Relaxed structures from a DFT study of the ligand transfer F* + BCl3 → Cl* + BFCl2, which hands Cl to a top Sn atom (originally bonded to 6 F; already with 1 Cl in place of as many F) on SnF4(001)

They can include metastable forms and reference structures, such as a clean host or a free molecule. Learned potentials proposed many of the starting structures, and made any amorphous part.

A slab (BCl4F119Sn30), relaxed in r2SCAN+rVV10 with the first 40 atoms held:
154
Lattice="12.8433 0 0 0.0001 12.8432 0 0 0 27.5" pbc="T T F"
F 6.421 -0.001 6
F 2.568 1.284 6
F 11.558 2.568 6
F 7.705 3.852 6
F 3.853 5.136 6
F 0 6.421 6
F 8.99 7.705 6
F 5.137 8.99 6
F 1.284 10.274 6
F 10.274 11.558 6
Sn 6.421 -0.001 7.871
F 4.495 0.642 7.851
F 10.916 0.641 7.852
Sn 2.568 1.284 7.872
F 0.641 1.926 7.852
F 7.064 1.926 7.851
Sn 11.558 2.568 7.872
F 3.21 3.21 7.852
F 9.632 3.211 7.852
Sn 7.705 3.852 7.871
F 5.779 4.495 7.852
F 12.201 4.494 7.852
Sn 3.852 5.137 7.871
F 1.926 5.779 7.852
F 8.348 5.779 7.852
Sn -0.001 6.421 7.871
F 4.495 7.063 7.851
F 10.916 7.063 7.852
Sn 8.99 7.705 7.872
F 0.642 8.347 7.852
F 7.063 8.348 7.852
Sn 5.137 8.989 7.871
F 3.21 9.632 7.852
F 9.633 9.632 7.852
Sn 1.284 10.274 7.872
F 5.779 10.916 7.852
F 12.201 10.916 7.852
Sn 10.274 11.558 7.872
F 1.927 12.2 7.852
F 8.348 12.2 7.852
F 6.421 0.001 9.761
F 2.57 1.284 9.761
F 8.984 1.28 9.817
F 5.14 2.563 9.817
F 11.558 2.567 9.761
F 7.704 3.849 9.761
F 1.285 3.854 9.809
F 3.853 5.135 9.761
F 10.274 5.137 9.811
F 0 6.422 9.761
F 6.422 6.42 9.812
F 2.566 7.704 9.812
F 8.99 7.708 9.761
F 5.137 8.99 9.761
F 11.562 8.991 9.806
F 1.285 10.273 9.761
F 7.702 10.281 9.823
F 3.86 11.56 9.834
F 10.273 11.558 9.762
F 12.842 12.841 9.812
Sn 0.001 -0.001 11.703
F 4.502 0.638 11.724
F 10.919 0.643 11.699
Sn 8.991 1.283 11.706
F 0.643 1.925 11.698
F 7.061 1.917 11.725
Sn 5.137 2.567 11.706
F 3.207 3.202 11.703
F 9.633 3.211 11.698
Sn 1.283 3.852 11.699
F 5.781 4.494 11.7
F 12.199 4.488 11.695
Sn 10.274 5.137 11.701
F 1.926 5.778 11.701
F 8.35 5.786 11.697
Sn 6.422 6.421 11.702
F 4.497 7.069 11.701
F 10.917 7.063 11.697
Sn 2.57 7.705 11.701
F 7.055 8.35 11.704
F 0.644 8.351 11.71
Sn 11.558 8.99 11.696
F 3.214 9.629 11.705
F 9.632 9.63 11.697
Sn 7.704 10.274 11.712
F 5.78 10.92 11.727
F 12.21 10.913 11.704
Sn 3.852 11.558 11.725
F 1.927 12.202 11.698
F 8.333 12.206 11.721
F 0.004 0.006 13.593
F 9.006 1.296 13.595
F 5.123 2.581 13.595
F 11.568 2.576 13.648
F 1.286 3.841 13.589
F 7.722 3.891 13.625
F 10.277 5.136 13.592
F 3.854 5.152 13.627
F 6.418 6.43 13.592
F 12.832 6.383 13.626
F 2.572 7.706 13.591
F 8.986 7.695 13.643
F 11.559 8.987 13.585
F 7.712 10.253 13.601
F 3.835 11.552 13.615
F 10.278 11.561 13.614
F 2.556 1.237 13.657
F 5.118 9.007 13.677
F 1.327 10.309 13.655
F 6.392 12.814 13.749
F 10.914 0.643 15.547
Sn 2.566 1.278 15.544
F 7.059 1.952 15.473
Sn 11.558 2.566 15.537
F 3.211 3.205 15.508
Sn 7.708 3.862 15.515
F 5.783 4.514 15.538
Sn 3.851 5.133 15.517
F 1.924 5.767 15.543
Sn -0.001 6.416 15.516
F 10.915 7.056 15.549
Sn 8.992 7.711 15.532
F 0.648 8.331 15.462
F 9.648 9.629 15.537
Sn 1.275 10.263 15.543
F 12.202 10.932 15.498
Sn 10.281 11.558 15.505
F 8.361 12.182 15.514
Sn 6.433 0.009 15.64
F 4.48 0.629 15.596
F 0.642 1.915 15.568
F 9.637 3.224 15.558
F 12.207 4.488 15.578
F 8.35 5.786 15.578
F 4.481 7.065 15.567
F 7.062 8.346 15.561
Sn 5.134 8.989 15.565
F 3.204 9.636 15.632
F 5.773 10.912 15.629
F 1.917 12.193 15.673
F 2.589 1.371 17.421
F 11.558 2.546 17.41
F 7.682 3.822 17.389
F 3.849 5.107 17.389
F 0.015 6.453 17.387
F 8.998 7.73 17.404
F 5.155 8.949 17.439
F 1.115 10.143 17.401
F 10.285 11.557 17.38
Cl 6.556 0.12 17.897
Cl 3.553 11.318 18.893
Cl 0.903 12.577 19.616
B 2.639 12.594 19.668
Cl 3.486 0.989 20.546

A slab (BCl4F119Sn30), relaxed in r2SCAN+rVV10 with the first 40 atoms held:
154
Lattice="12.8433 0 0 0.0001 12.8432 0 0 0 27.5" pbc="T T F"
F 6.421 -0.001 6
F 2.568 1.284 6
F 11.558 2.568 6
F 7.705 3.852 6
F 3.853 5.136 6
F 0 6.421 6
F 8.99 7.705 6
F 5.137 8.99 6
F 1.284 10.274 6
F 10.274 11.558 6
Sn 6.421 -0.001 7.871
F 4.495 0.642 7.851
F 10.916 0.641 7.852
Sn 2.568 1.284 7.872
F 0.641 1.926 7.852
F 7.064 1.926 7.851
Sn 11.558 2.568 7.872
F 3.21 3.21 7.852
F 9.632 3.211 7.852
Sn 7.705 3.852 7.871
F 5.779 4.495 7.852
F 12.201 4.494 7.852
Sn 3.852 5.137 7.871
F 1.926 5.779 7.852
F 8.348 5.779 7.852
Sn -0.001 6.421 7.871
F 4.495 7.063 7.851
F 10.916 7.063 7.852
Sn 8.99 7.705 7.872
F 0.642 8.347 7.852
F 7.063 8.348 7.852
Sn 5.137 8.989 7.871
F 3.21 9.632 7.852
F 9.633 9.632 7.852
Sn 1.284 10.274 7.872
F 5.779 10.916 7.852
F 12.201 10.916 7.852
Sn 10.274 11.558 7.872
F 1.927 12.2 7.852
F 8.348 12.2 7.852
F 6.421 0.001 9.761
F 2.57 1.284 9.761
F 8.985 1.28 9.817
F 5.139 2.563 9.816
F 11.557 2.567 9.761
F 7.705 3.85 9.761
F 1.285 3.853 9.809
F 3.853 5.135 9.761
F 10.273 5.138 9.811
F 0 6.422 9.761
F 6.422 6.42 9.813
F 2.566 7.705 9.812
F 8.99 7.708 9.761
F 5.137 8.99 9.761
F 11.562 8.99 9.808
F 1.285 10.273 9.761
F 7.702 10.281 9.822
F 3.86 11.56 9.829
F 10.273 11.558 9.762
F 12.841 12.841 9.813
Sn 0.001 -0.001 11.703
F 4.502 0.639 11.722
F 10.918 0.642 11.701
Sn 8.991 1.284 11.706
F 0.642 1.926 11.698
F 7.061 1.918 11.722
Sn 5.137 2.568 11.706
F 3.207 3.204 11.703
F 9.632 3.211 11.698
Sn 1.283 3.852 11.699
F 5.78 4.495 11.7
F 12.199 4.489 11.695
Sn 10.274 5.137 11.701
F 1.927 5.778 11.701
F 8.35 5.786 11.699
Sn 6.422 6.421 11.703
F 4.497 7.067 11.7
F 10.916 7.064 11.7
Sn 2.569 7.705 11.701
F 7.057 8.349 11.703
F 0.643 8.351 11.71
Sn 11.558 8.99 11.697
F 3.213 9.63 11.705
F 9.632 9.631 11.698
Sn 7.705 10.274 11.712
F 5.78 10.92 11.726
F 12.208 10.914 11.703
Sn 3.852 11.558 11.72
F 1.926 12.202 11.696
F 8.337 12.204 11.722
F 0.002 0.004 13.594
F 2.547 1.24 13.649
F 9.006 1.296 13.594
F 5.124 2.582 13.594
F 11.572 2.577 13.648
F 1.286 3.843 13.589
F 7.716 3.887 13.628
F 10.275 5.136 13.592
F 3.857 5.157 13.633
F 6.419 6.428 13.594
F 12.832 6.383 13.626
F 2.571 7.707 13.591
F 8.985 7.701 13.647
F 11.558 8.988 13.587
F 7.713 10.254 13.601
F 3.836 11.551 13.609
F 10.285 11.554 13.624
F 5.126 8.992 13.671
F 1.312 10.315 13.652
F 6.401 12.824 13.739
F 10.914 0.645 15.543
Sn 2.566 1.279 15.536
F 7.059 1.95 15.488
Sn 11.557 2.567 15.537
F 3.21 3.206 15.504
Sn 7.707 3.862 15.518
F 5.783 4.513 15.546
Sn 3.85 5.133 15.522
F 1.924 5.77 15.545
Sn 12.842 6.417 15.516
F 10.914 7.055 15.547
Sn 8.992 7.711 15.536
F 0.644 8.333 15.46
Sn 1.278 10.263 15.54
F 12.205 10.932 15.528
Sn 10.281 11.559 15.515
F 8.363 12.188 15.516
Sn 6.43 0.007 15.631
F 4.478 0.625 15.573
F 0.641 1.915 15.575
F 9.636 3.222 15.552
F 12.207 4.489 15.579
F 8.35 5.786 15.574
F 4.482 7.065 15.58
F 7.061 8.343 15.572
Sn 5.134 8.989 15.56
F 3.209 9.643 15.603
F 9.646 9.631 15.551
F 5.78 10.909 15.599
F 1.915 12.196 15.669
F 2.609 1.384 17.411
F 11.546 2.55 17.41
F 7.694 3.828 17.391
F 3.842 5.098 17.394
F 0.012 6.458 17.387
F 9.002 7.722 17.408
F 5.142 8.982 17.435
F 1.159 10.122 17.4
F 10.279 11.568 17.39
Cl 6.522 0.086 17.891
Cl 3.452 11.435 19.019
Cl 0.691 12.612 19.401
B 2.41 12.682 19.666
Cl 3.098 1.111 20.628

A slab (Cl2F118Sn30), relaxed in r2SCAN+rVV10 with the first 40 atoms held:
150
Lattice="12.8433 0 0 0.0001 12.8432 0 0 0 27.5" pbc="T T F"
F 6.421 -0.001 6
F 2.568 1.284 6
F 11.558 2.568 6
F 7.705 3.852 6
F 3.853 5.136 6
F 0 6.421 6
F 8.99 7.705 6
F 5.137 8.99 6
F 1.284 10.274 6
F 10.274 11.558 6
Sn 6.421 -0.001 7.871
F 4.495 0.642 7.851
F 10.916 0.641 7.852
Sn 2.568 1.284 7.872
F 0.641 1.926 7.852
F 7.064 1.926 7.851
Sn 11.558 2.568 7.872
F 3.21 3.21 7.852
F 9.632 3.211 7.852
Sn 7.705 3.852 7.871
F 5.779 4.495 7.852
F 12.201 4.494 7.852
Sn 3.852 5.137 7.871
F 1.926 5.779 7.852
F 8.348 5.779 7.852
Sn -0.001 6.421 7.871
F 4.495 7.063 7.851
F 10.916 7.063 7.852
Sn 8.99 7.705 7.872
F 0.642 8.347 7.852
F 7.063 8.348 7.852
Sn 5.137 8.989 7.871
F 3.21 9.632 7.852
F 9.633 9.632 7.852
Sn 1.284 10.274 7.872
F 5.779 10.916 7.852
F 12.201 10.916 7.852
Sn 10.274 11.558 7.872
F 1.927 12.2 7.852
F 8.348 12.2 7.852
F 12.823 12.828 9.745
F 2.578 1.285 9.763
F 11.531 2.575 9.76
F 1.273 3.889 9.763
F 7.715 3.852 9.762
F 3.864 5.149 9.76
F 10.269 5.131 9.83
F 0.001 6.425 9.761
F 2.581 7.706 9.832
F 8.983 7.699 9.762
F 5.144 8.984 9.762
F 11.557 8.993 9.818
F 1.287 10.259 9.759
F 7.693 10.292 9.839
F 3.879 11.535 9.797
F 10.259 11.563 9.762
F 6.428 12.841 9.759
F 8.937 1.299 9.867
F 5.204 2.587 9.861
F 6.421 6.377 9.856
Sn 12.835 0.003 11.635
F 0.575 1.95 11.572
F 3.232 3.281 11.589
F 1.9 12.142 11.59
F 4.576 0.617 11.658
F 10.912 0.63 11.668
Sn 1.288 3.851 11.653
F 12.22 4.502 11.708
Sn 10.284 5.14 11.718
F 1.936 5.773 11.731
Sn 6.427 6.417 11.744
F 4.493 7.043 11.73
F 10.923 7.066 11.699
Sn 2.573 7.707 11.721
F 7.06 8.345 11.692
F 0.652 8.354 11.701
Sn 11.562 8.993 11.709
F 3.248 9.632 11.732
F 9.635 9.632 11.706
Sn 7.703 10.268 11.728
F 12.198 10.923 11.693
Sn 3.846 11.562 11.686
Sn 8.985 1.284 11.755
Sn 5.129 2.567 11.751
F 9.608 3.22 11.766
F 5.833 4.461 11.831
F 8.343 5.736 11.767
F 5.777 10.951 11.775
F 8.289 12.216 11.771
F 7.044 1.921 11.863
F 2.482 1.273 13.179
F 0.052 0.048 13.524
F 1.373 3.739 13.544
F 9.106 1.244 13.63
F 4.808 2.494 13.629
F 10.337 5.137 13.599
F 6.428 6.48 13.625
F 2.584 7.72 13.607
F 11.602 8.977 13.594
F 7.709 10.245 13.61
F 1.326 10.305 13.635
F 3.775 11.726 13.575
F 11.678 2.553 13.69
F 3.954 5.106 13.747
F 0.065 6.41 13.681
F 9.021 7.685 13.678
F 5.156 9.07 13.714
F 10.307 11.52 13.657
F 7.476 3.496 14.098
F 6.342 0.472 14.283
Sn 2.606 1.33 15.049
F 10.98 0.612 15.549
F 8.407 5.68 15.53
Sn 1.323 10.332 15.524
F 12.224 10.893 15.541
Sn 10.282 11.505 15.549
F 1.769 12.369 15.469
F 0.801 1.915 15.629
Sn 11.594 2.56 15.577
F 3.134 3.165 15.592
F 9.816 3.46 15.63
F 12.393 4.448 15.608
Sn 3.983 5.235 15.63
F 2.019 5.8 15.557
Sn 0.078 6.425 15.571
F 10.976 7.008 15.592
Sn 9.007 7.599 15.57
F 0.716 8.384 15.599
F 7.103 8.37 15.612
Sn 5.224 9.157 15.604
F 9.729 9.537 15.606
F 3.265 9.782 15.576
F 5.782 11.091 15.614
F 8.325 11.937 15.574
F 4.43 7.219 15.669
F 5.958 4.96 15.786
F 4.06 0.49 15.956
Sn 7.736 3.697 15.965
Sn 6.664 0.202 16.127
F 8.206 1.607 16.111
Cl 5.753 2.428 16.918
F 11.725 2.456 17.441
F 0.104 6.446 17.443
F 9.009 7.618 17.443
F 1.352 10.451 17.393
F 10.332 11.573 17.423
F 3.785 5.028 17.481
F 5.192 9.112 17.478
F 8.169 4.145 17.737
Cl 6.694 12.25 18.256
